First-principles data

crystal & space group & method & result \\
\hline
monoclinic MnCoYBaO$_{5}$ & Cm & r²SCAN+U & main component V$_{zz}$ of the EFG tensor at Ba 11.3 ×10²¹ V/m²; electric field gradient asymmetry η at the barium nucleus 0.09; abs(C$_{Q}$) for Ba 64.6 MHz; highest Ba NQR frequency 32.4 MHz; main component V$_{zz}$ of the EFG tensor at Y -0.61 ×10²¹ V/m²; electric field gradient asymmetry η at the yttrium nucleus 0.38 \\
rhombohedral BiScB$_{2}$O$_{6}$ & R$\bar{3}$ & r²SCAN & electron density-of-states effective mass 2.6 m0; effective density of states for electrons at T = 300 K 1.1e+20 cm⁻³; energy offset of the second conduction band from the first 0.38 eV; hole effective mass m$_{h}$* 2.1 m0; m*$_{DOS}$,h 7.0 m0; hole effective density of states (Nv) at 300 K 4.6e+20 cm⁻³ \\